First-principles data

Calculations on Zr2Mo2CN3 (Imm2) (+0.5% uniaxial strain along [010]) with r²SCAN yield a density of states N(E) averaged over approximately EF ± 0.2 eV of 0.433 states/eV per atom, an energy relative to the unstrained structure of 0.431 meV/atom and an applied uniaxial stress (σ > 0 for tension) of 2.675 GPa.

With LDA (VWN), we obtain for ZrSnSe2Te2 (P-3m1) a density of states N(E) averaged over approximately EF ± 0.2 eV of 0.318 states/eV per atom.